Calculated properties

Formula, System, Functional, Remark, Result
the reaction SiHBr2* → SiHBr* + Br* on Mo(111), -, harmonic transition-state theory on optB88-vdW//rev-vdW-DF2, the same calculation in rev-vdW-DF2 missed its lab check on barriers; a reactant or product has no intact minimum; further bonds break past the saddle, log10 of the forward rate constant in s⁻¹ at 200 °C 11.5; log10 of the forward rate constant in s⁻¹ at 300 °C 11.8; log10 of the forward rate constant in s⁻¹ at 400 °C 11.9
the reaction CH3C(CH)C(CH2)CH2* + O* → CH3C(C)C(CH2)CH2* + OH* on Ru(10-15), -, harmonic transition-state theory on optB88-vdW//rev-vdW-DF2, the same calculation in rev-vdW-DF2 missed its lab check on barriers, "log10 of the forward rate coefficient in s⁻¹ per surface site at 200 °C, for unit coverages of the reactants 3.3; log10 of the forward rate coefficient in s⁻¹ per surface site at 300 °C, for unit coverages of the reactants 5.0; log10 of the forward rate coefficient in s⁻¹ per surface site at 400 °C, for unit coverages of the reactants 6.3; log10 of the site-normalized backward rate constant in s⁻¹ at unit coverages, 300 °C 2.3"
the reaction Rh(Cp)* → Rh* + (Cp)* on Al/Rh-terminated RhAl(110), -, harmonic transition-state theory on r2SCAN+rVV10//rev-vdW-DF2, the same calculation in rev-vdW-DF2 missed its lab check on barriers; a much lower path may exist; DFT didn't follow the whole path, "log10 of the forward rate constant in s⁻¹ at 200 °C -7.8; log10 of the forward rate constant in s⁻¹ at 300 °C -4.2; log10 of the forward rate constant in s⁻¹ at 400 °C -1.7; log10 of the site-normalized backward rate constant in s⁻¹ at unit coverages, 300 °C 3.8"
the reaction CH3CCH* → CH3CC* + H* on N-terminated ε-TaN(10-11), -, harmonic transition-state theory on r2SCAN+rVV10//rev-vdW-DF2, the same calculation in rev-vdW-DF2 missed its lab check on barriers, "log10 of the forward rate constant in s⁻¹ at 200 °C -0.8; log10 of the forward rate constant in s⁻¹ at 300 °C 1.8; log10 of the forward rate constant in s⁻¹ at 400 °C 3.6; log10 of the site-normalized backward rate constant in s⁻¹ at unit coverages, 300 °C 1.3; log10 γ at 300 °C, γ = reaction probability per gas-surface collision 0.0"
AlH₃ + ScCl₃ → AlH₃Cl + ScCl₂ reaction with all species adsorbed on Al/Sc-terminated Al₃Sc(111), -, harmonic transition-state theory on r2SCAN+rVV10//rev-vdW-DF2, "the same calculation in rev-vdW-DF2 missed its lab check on barriers; the saddle is only one stage's, and another may be higher; DFT didn't follow the whole path", "log10 of the forward rate coefficient in s⁻¹ per surface site at 200 °C, for unit coverages of the reactants 1.2; log10 of the forward rate coefficient in s⁻¹ per surface site at 300 °C, for unit coverages of the reactants 3.4; log10 of the forward rate coefficient in s⁻¹ per surface site at 400 °C, for unit coverages of the reactants 5.0"
Ir(111): cyclo[C(CHCH)CHCHCHCH]* → cyclo[C(CHC)CHCHCHCH]* + H*, -, harmonic transition-state theory on rev-vdW-DF2, this method missed its lab check on barriers, "log10 of the forward rate constant in s⁻¹ at 200 °C 8.6; log10 of the forward rate constant in s⁻¹ at 300 °C 9.4; log10 of the forward rate constant in s⁻¹ at 400 °C 10.0; log10 of the site-normalized backward rate constant in s⁻¹ at unit coverages, 300 °C 8.8"
"SiF₂N(CH₃)₂_ad → SiFN(CH₃)₂_ad + F_ad on IrSi (011) (Si-terminated, axes b < a < c)", -, harmonic transition-state theory on rev-vdW-DF2, this method missed its lab check on barriers, "log10 of the forward rate constant in s⁻¹ at 200 °C 6.1; log10 of the forward rate constant in s⁻¹ at 300 °C 7.3; log10 of the forward rate constant in s⁻¹ at 400 °C 8.1; log10 of the site-normalized backward rate constant in s⁻¹ at unit coverages, 300 °C 5.2"
scission of AlBrCl₂* into AlCl₂* and Br* on γ-TiAl(110) terminated by Al, -, harmonic transition-state theory on r2SCAN+rVV10//rev-vdW-DF2, the same calculation in rev-vdW-DF2 missed its lab check on barriers; the slab's lower magnetic state isn't used, "log10 of the forward rate constant in s⁻¹ at 200 °C 10.9; log10 of the forward rate constant in s⁻¹ at 300 °C 11.2; log10 of the forward rate constant in s⁻¹ at 400 °C 11.4; log10 of the site-normalized backward rate constant in s⁻¹ at unit coverages, 300 °C 11.7; log10 γ at 300 °C, γ = reaction probability per gas-surface collision 0.0"
surface reaction RhCl(PF₃)₂(ads) + H(ads) → Rh(PF₃)₂(ads) + HCl(ads) on Rh(111) bearing 12.7 preadsorbed H per nm², cell cross-section 1.57 nm^2, harmonic transition-state theory on r2SCAN+rVV10//rev-vdW-DF2, "the same calculation in rev-vdW-DF2 missed its lab check on clean surfaces' barriers; the slab's lower magnetic state isn't used; may be too fast, as any rise to the separated fragments isn't counted", "log10 of the forward rate coefficient in s⁻¹ per surface site at 200 °C, for unit coverages of the reactants -1.6; log10 of the forward rate coefficient in s⁻¹ per surface site at 300 °C, for unit coverages of the reactants 1.1; log10 of the forward rate coefficient in s⁻¹ per surface site at 400 °C, for unit coverages of the reactants 3.1"
elementary step cyclo[C(CCH₂)CCHCHCH]* → cyclo[C(CCH)CCHCHCH]* + H* on the Al/Ni-terminated NiAl(110) surface, -, harmonic transition-state theory on RPBE//rev-vdW-DF2, -, "log10 of the forward rate constant in s⁻¹ at 200 °C 5.3; log10 of the forward rate constant in s⁻¹ at 300 °C 6.7; log10 of the forward rate constant in s⁻¹ at 400 °C 7.7; log10 of the site-normalized backward rate constant in s⁻¹ at unit coverages, 300 °C 6.7"
*CH₂CH → *CH₂ + *CH on the Al-terminated (110) facet of Al₃Ti, -, harmonic transition-state theory on RPBE//rev-vdW-DF2, -, "log10 of the forward rate constant in s⁻¹ at 200 °C 3.7; log10 of the forward rate constant in s⁻¹ at 300 °C 5.3; log10 of the forward rate constant in s⁻¹ at 400 °C 6.5; log10 of the site-normalized backward rate constant in s⁻¹ at unit coverages, 300 °C 4.2"
transformation of surface-bound MoO(NH₃)Cl₂ into surface-bound MoO(HCl)(NH₂)Cl on the Mo/N-terminated (001) facet of β-phase Mo₂N, -, harmonic transition-state theory on rev-vdW-DF2, "this method missed its lab check on barriers; only an estimate, as no saddle converged", log10 of the forward rate constant in s⁻¹ at 200 °C -6.6; log10 of the forward rate constant in s⁻¹ at 300 °C -3.2; log10 of the forward rate constant in s⁻¹ at 400 °C -0.8; log₁₀ of the backward rate constant k_b (s⁻¹) at 300 °C 8.2
surface reaction C5H5* → cyclo[CCHCHCHCH]* + H* on Mo₃Si(110) (Si termination), -, harmonic transition-state theory on rev-vdW-DF2, this method missed its lab check on barriers, "log10 of the forward rate constant in s⁻¹ at 200 °C 4.1; log10 of the forward rate constant in s⁻¹ at 300 °C 5.6; log10 of the forward rate constant in s⁻¹ at 400 °C 6.7; log10 of the site-normalized backward rate constant in s⁻¹ at unit coverages, 300 °C 5.4"
CH₂C(O)CHC(CH)O + O → CH₂C(O)CHC(C)O + OH reaction with all species adsorbed on Co(0001), -, harmonic transition-state theory on RPBE//rev-vdW-DF2, -, "log10 of the forward rate coefficient in s⁻¹ per surface site at 200 °C, for unit coverages of the reactants -1.6; log10 of the forward rate coefficient in s⁻¹ per surface site at 300 °C, for unit coverages of the reactants 0.9; log10 of the forward rate coefficient in s⁻¹ per surface site at 400 °C, for unit coverages of the reactants 2.8; log10 of the site-normalized backward rate constant in s⁻¹ at unit coverages, 300 °C 4.2"